{"formula": "PdPt2Se4", "sg": "Fd-3m, no. 227", "xc": "r2SCAN", "N(E_F) [per eV per atom]": 0.18}
{"formula": "ScPd5Pt6", "sg": "Immm, no. 71", "xc": "r2SCAN", "N(E_F) [per eV per atom]": 1.30}
{"formula": "Ni7GaAs2Te2", "sg": "I4/mmm, no. 139", "xc": "r2SCAN", "N(E_F) [per eV per atom]": 0.34}
{"formula": "SrPt2Bi2", "sg": "P2_1/m, no. 11", "xc": "r²SCAN+rVV10", "N(E_F) [per eV per atom]": 0.40}
{"formula": "SrCa2Zn4", "sg": "Immm", "xc": "r2SCAN", "N(E_F) [per eV per atom]": 0.84}
{"formula": "thiospinel CuTi2S4", "sg": "Fd-3m", "xc": "r2SCAN", "N(E_F) [per eV per atom]": 0.46}
{"formula": "Ce3ReN6", "sg": "Cmc2_1, no. 36", "xc": "r2SCAN", "N(E_F) [per eV per atom]": 0.65}
{"formula": "PdAu2Bi", "sg": "Pmmn, no. 59", "xc": "r2SCAN", "N(E_F) [per eV per atom]": 0.30}
{"formula": "Y2Ni3CuGa4", "sg": "P-4m2, no. 115", "xc": "r2SCAN", "N(E_F) [per eV per atom]": 0.63}
{"formula": "Y3MgAgAu2Al2", "sg": "Amm2", "xc": "r2SCAN", "N(E_F) [per eV per atom]": 0.55}
{"formula": "fcc Gd", "xc": "r2SCAN", "N(E_F) [per eV per atom]": 0.96}
{"formula": "Bi2AsSe", "sg": "P2/c, no. 13", "xc": "r²SCAN+rVV10", "N(E_F) [per eV per atom]": 0.43}